Formula	Space group	System	Functional	Closest aluminum–sulfur distance, charge state +1 [Å]	Al dopant offset from the lattice site at q = +1 [Å]	Closest aluminum–sulfur distance, charge state 0 [Å]	Al dopant offset from the lattice site at q = 0 [Å]	Closest aluminum–sulfur distance, charge state -1 [Å]	Al dopant offset from the lattice site at q = -1 [Å]
Ge4SeS3	P-1	Al on Ge's site, an ordered alloy, on the 2i site with 3 S neighbours at a mean 2.44 Å	DD-RSH-CAM	2.25	0.71	2.33	0.23	2.35	0.10